First-principles data

S substituting for C at the 30° Shockley partial in C (space group Fd-3m, no. 227) (Burgers vector 1/6⟨112⟩, line along ⟨110⟩, glide plane (111), core structure: glide set, with its core atoms paired along the line, one defect per 10.1 Å of line) was studied in HSE06 on r2SCAN geometries (remark: the same calculation in r2SCAN missed its lab check in Si), where its E_b to the dislocation (E_b > 0 attractive), E_F − E_VBM = 0.07 eV equals 1.22 eV and its E_b to the dislocation (E_b > 0 attractive), E_F − E_VBM = 5.13 eV equals 5.34 eV. Within PBEsol, the band of the Hf-N stretch of N bonded to two C and Hf (mixed with the rock of CH3 bonded to N; symmetric N-C stretch of CH3 bonded to N; 2 modes per cell) at the reacting site after the step O-H* + Hf(NMe2)4 → O-Hf(NMe2)3* + HNMe2 on Ge(100)-2×1 saturated with one OH and one H per dimer (OH groups aligned on one side of the row) (1.3 nm² cell) (remark: not checked against measurements; another conformer than in r2SCAN+rVV10; the product may have lower forms; rough, from few k-points) is found to have an IR intensity per cell summed over both in-plane directions of 120 km/mol. Within DD-PBE0, Cl on O's site in amorphous Ga-Zn oxide (Ga:Zn = 1:1) (remark: a learned potential made the glass; not checked against measurements; a lower hop is often missed; one hop doesn't show how mobile it is) is found to have a standard deviation over sites of the lowest single-hop barrier for Cl migration, charge +1 of 0.57 eV. H loss from SiHI3* to give SiI3* and H* on the Si-terminated (210) facet of HfSi (axis convention b < c < a) was studied in rev-vdW-DF2 (remark: not checked against measurements; an adsorbate has partly split), where its reaction energy relative to isolated adsorbed species, without coadsorbate interactions equals -0.40 eV. Within transition-state theory on rev-vdW-DF2//r2SCAN+rVV10, the etch step (*N)Si(OH)3 + H2O(g) → *NH + Si(OH)4(g) (H2O breaking the last Si-N back bond; once the site has reacted with 2 H2O) on β-Si3N4(0001) with 6.0 OH and 6.0 NH per nm² (1.50 nm² cell) (remark: r2SCAN+rVV10 missed its lab check on barriers; the reference surface relaxed to a lower form; the surface is metastable, as it has a lower form) is found to have a log10 of the elementary-step rate per free surface site in s⁻¹ from the gas at p = 1 Torr and T = 25 °C of -18.4, a log10 of the elementary-step rate per free surface site in s⁻¹ from the gas at p = 1 Torr and T = 250 °C of -9.9, a log10 of the elementary-step rate per free surface site in s⁻¹ from the gas at p = 1 Torr and T = 600 °C of -5.2, a common logarithm of the rate coefficient in s⁻¹ for crossing the barrier from the adsorbed state at 25 °C of -17.0, a common logarithm of the rate coefficient in s⁻¹ for crossing the barrier from the adsorbed state at 250 °C of -4.4 and a common logarithm of the rate coefficient in s⁻¹ for crossing the barrier from the adsorbed state at 600 °C of 2.3. Hf0.5Zr0.5O2:(La,Ta) in the polar Pca2₁ phase, on 6.25% and 6.25% of cation sites respectively ((001) film at 0% biaxial strain, one quasi-random Hf14Zr14La2Ta2O64 cell, uniform polarization reversal with the polar and spacer layers swapping roles) was studied in PBEsol (remark: the same calculation in r2SCAN+rVV10 missed its lab check; real films switch at far lower fields), where its intrinsic coercive field from the maximum slope of the switching path, forward equals 9.8 MV/cm and its E_c,int from the path's maximum slope, backward direction equals 9.7 MV/cm. Pd on B's site in Al7BN8 (space group Cm) (an ordered alloy, with the pure elements as reservoirs) was studied in HSE06 (remark: a hybrid suits this metal reservoir poorly; not checked against measurements), where its defect formation energy at the valence band maximum (q = -3) equals 12.71 eV. S at the N position in Al1 N1 (net spin 0 μB at charge +1 and 1 μB at charge 0) was studied in DD-r2SCAN (remark: from an extrapolated curve; such barriers missed their lab check, and real ones can be far lower), where its classical activation energy for electron capture at charge +1, from the CC diagram equals 0.04 eV and its Marcus activation energy for electron capture by the defect in charge state +1 equals 0.05 eV. Within rev-vdW-DF2, an ordered monolayer of the thiol C18H38S (R-SH → RS* + ½ H2, R = octadecyl) on bare θ-TaN(0001), ending in Ta (5.38 molecules per nm², 2 per cell) (remark: this kind of calculation missed its lab check; such tilts were far too large) is found to have an average cant angle of the tails, measured from the surface normal of 26 °. An O atom (bonded to C, and to Hf of the surface) of intact adsorbed CF3COOH on fluorinated monoclinic HfO2(-111), with 18.3 F per nm² (coverage 0.76 per nm²) was studied in r2SCAN ΔSCF on r2SCAN+rVV10 geometries (remark: not checked against measurements; the surface is metastable, as it has a lower form; a bond of the surface opens), where its O 1s BE shift (reference: O attached to C in CF3COOH vapor) equals 0.43 eV, its O 1s BE shift, initial-state part (reference: O bonded to C in gas-phase CF3COOH) equals 1.94 eV and its final-state relaxation contribution to the O 1s chemical shift from oxygen bonded to carbon in the free CF3COOH molecule equals -1.51 eV. The reaction 1/2 I2(g) → I(surface) on initially bare Nb(110), after adsorbing 3.3 I per nm² (0.92 nm² cell) was studied in RPBE//r2SCAN+rVV10 (remark: r2SCAN+rVV10 missed its lab check), where its average reaction energy from zero to this coverage equals -2.41 eV and its ΔE_r averaged over the coverage interval starting at 1.1 nm⁻² and ending at this coverage equals -2.40 eV. Within r²SCAN, an O atom (bonded to 2 Ga and 2 Zn; 3.04 Å from the defect) at an O vacancy holding one H (charge +1; as H on metal; the missing O was bonded to 2 Ga and 1 Zn; nearest metals Zn at 1.9 Å, Ga at 2.0 Å, Ga at 2.4 Å, Zn at 3.2 Å and Ga at 3.3 Å) in amorphous Ga-Zn-O with Ga:Zn = 1:2 (remark: not checked against measurements; a learned potential made the glass; without the cell's charged background, about 0.2 eV higher per unit of positive charge; with the core hole its sign may differ) is found to have an O 1s BE shift (initial state only) vs. mean O BE of the defect-free film of 0.04 eV and a ΔE_B(O 1s, initial state) with respect to the same site in the defect-free cell of 0.20 eV.